Calculated properties

orthorhombic ZnSnS2 (space group Pmc2_1) was studied in rev-vdW-DF2, where its volume equals 26 Å³/atom.
Within r2SCAN-L, rhombohedral CoRhF6 (space group R-3) is found to have a net magnetic moment of 0.5 μB/atom.
rhombohedral NaFeO3 (space group R-3) was studied in DFT-r2SCAN, where its lowest optical phonon at the zone centre (negative if imaginary) equals 192.1 cm⁻¹.
Within PET-OMat-S (machine-learned potential), tetragonal Ta2Mn (space group I4/mmm) is found to have a volume of 16 Å³/atom.
Within PET-OMAD-S (machine-learned potential), triclinic Mg2Cd4Se3STe2 (space group P1) is found to have a transverse speed of sound in a polycrystal of 1.658 km/s and an elastic Debye temperature of 181.3 K.
trigonal TiAs2O6F2 (space group P-3) was studied in DFT (LDA), where its volume equals 13 Å³/atom.
tetragonal AgAsN2 (space group I-42d) was studied in RPA@r2SCAN, where its formation energy equals 0.5 eV/atom.
tetragonal ZnWO4 (zinc tungstate) (space group I4_1/a) was studied in DFT-PBEsol (remark: doubtful: it relaxed to a cell whose proportions differ from the given one's by over 8%), where its calculated smallest direct gap equals 2.061 eV.